DFT results

monoclinic indium aluminum antimonide InAl2Sb3 (space group Cc) by r²SCAN -> D_calc 4.74 g/cc, decomposition energy (negative if stable) 3 meV per atom, atomization energy per atom 3.13 eV per atom
tetragonal Bi2O2Te (space group I4/mmm) by r²SCAN+rVV10 -> D_calc 9.54 g/cc, decomposition energy (negative if stable) -30 meV per atom, atomization energy per atom 3.64 eV per atom
ZrTiN2 (space group R-3m) by r²SCAN -> D_calc 6.43 g/cc, decomposition energy (negative if stable) 60 meV per atom, atomization energy per atom 6.88 eV per atom, DOS(EF) 0.39 per eV per atom
kilchoanite (Ca3Si2O7) by r²SCAN -> D_calc 3.00 g/cc, decomposition energy (negative if stable) 1 meV per atom, atomization energy per atom 6.26 eV per atom; vs experiment: density 3.002 g/cm³ (kilchoanite, from X-ray cell)
BeSiP2 (space group I-42d) by r²SCAN+rVV10 -> D_calc 2.48 g/cc, decomposition energy (negative if stable) -153 meV per atom, atomization energy per atom 4.40 eV per atom
rhombohedral yttrium uranium oxide YU2O7 (space group R-3m) by r²SCAN -> D_calc 8.75 g/cc, decomposition energy (negative if stable) 28 meV per atom, atomization energy per atom 7.04 eV per atom
monoclinic silver cadmium gallium sulfide AgCdGaS3 (space group Cm) by r²SCAN+rVV10 -> D_calc 4.75 g/cc, decomposition energy (negative if stable) 30 meV per atom, atomization energy per atom 3.44 eV per atom
monoclinic thallium antimonide TlSb (space group C2/m) by r²SCAN+rVV10 -> D_calc 8.60 g/cc, decomposition energy (negative if stable) 31 meV per atom, atomization energy per atom 2.57 eV per atom, DOS(EF) 0.30 per eV per atom
cubic bismuth palladium selenide BiPdSe (space group P213) by r²SCAN+rVV10 -> D_calc 9.71 g/cc, decomposition energy (negative if stable) -32 meV per atom, atomization energy per atom 3.65 eV per atom, DOS(EF) 0.39 per eV per atom; vs experiment: density 9.86 g/cm³ (padmaite)
alpha-ScO2H by r²SCAN+rVV10 -> D_calc 3.31 g/cc, decomposition energy (negative if stable) -8 meV per atom, atomization energy per atom 5.93 eV per atom; vs experiment: ScO2H (orthorhombic, Cmcm): density 3020 kg/m³
DySeF (space group Pnma) by HSE06+D3 -> D_calc 6.95 g/cc, decomposition energy (negative if stable) 44 meV per atom
monoclinic strontium platinum niobium oxide Sr23PtNb4O32 (space group Cm) by r²SCAN -> D_calc 4.94 g/cc, decomposition energy (negative if stable) 49 meV per atom, atomization energy per atom 5.70 eV per atom
tetragonal potassium tungsten nitride KWN2 (space group I-42d) by r²SCAN -> D_calc 5.69 g/cc, decomposition energy (negative if stable) 70 meV per atom, atomization energy per atom 5.14 eV per atom, DOS(EF) 0.44 per eV per atom
rhombohedral manganese iron tantalum oxide Mn2FeTaO6 (space group R3) by r²SCAN+U -> D_calc 6.59 g/cc, decomposition energy (negative if stable) 29 meV per atom
triclinic Nb4Cu8Y3Sr8SiO32 (space group P1) by r²SCAN -> D_calc 5.72 g/cc, decomposition energy (negative if stable) 112 meV per atom, atomization energy per atom 5.72 eV per atom, DOS(EF) 0.07 per eV per atom
Y5Ge3 (space group P63/mcm) by r²SCAN+rVV10 -> D_calc 5.52 g/cc, decomposition energy (negative if stable) -45 meV per atom, atomization energy per atom 5.19 eV per atom, DOS(EF) 0.49 per eV per atom; vs experiment: density 5.4 g/cm³ (hexagonal)
triclinic Fe-Pt-Bi compound Fe15Pt40Bi (space group P1) by r²SCAN -> D_calc 17.63 g/cc, decomposition energy (negative if stable) 95 meV per atom, atomization energy per atom 5.56 eV per atom, DOS(EF) 0.63 per eV per atom
rhombohedral potassium thallium tin oxide K3Tl3SnO8 (space group R-3m) by r²SCAN -> D_calc 6.62 g/cc, decomposition energy (negative if stable) 1 meV per atom, atomization energy per atom 3.64 eV per atom
rhombohedral scandium indium fluoride ScInF6 (space group R-3) by r²SCAN -> D_calc 3.72 g/cc, decomposition energy (negative if stable) 1 meV per atom, atomization energy per atom 4.99 eV per atom
orthorhombic zirconium nickel silicide Zr2Ni3Si4 (space group Cmce) by r²SCAN -> D_calc 6.42 g/cc, decomposition energy (negative if stable) 9 meV per atom, atomization energy per atom 5.70 eV per atom, DOS(EF) 0.35 per eV per atom
NbMoB (space group Cmcm) by r²SCAN -> D_calc 8.55 g/cc, decomposition energy (negative if stable) 180 meV per atom, atomization energy per atom 6.50 eV per atom, DOS(EF) 0.29 per eV per atom
monoclinic Hf-Ni-Pt compound Hf2Ni6Pt (space group C2/m) by r²SCAN -> D_calc 12.67 g/cc, decomposition energy (negative if stable) 81 meV per atom, atomization energy per atom 5.63 eV per atom, DOS(EF) 0.75 per eV per atom
hexagonal Ba-Pd-Sn compound BaPd3Sn2 (space group P6mm) by r²SCAN -> D_calc 8.51 g/cc, decomposition energy (negative if stable) 42 meV per atom, atomization energy per atom 4.13 eV per atom, DOS(EF) 0.40 per eV per atom
cubic Gd-Ni-Sn compound GdNi2Sn (space group Fm-3m) by r²SCAN -> D_calc 9.61 g/cc, decomposition energy (negative if stable) 118 meV per atom, atomization energy per atom 4.53 eV per atom, DOS(EF) 0.77 per eV per atom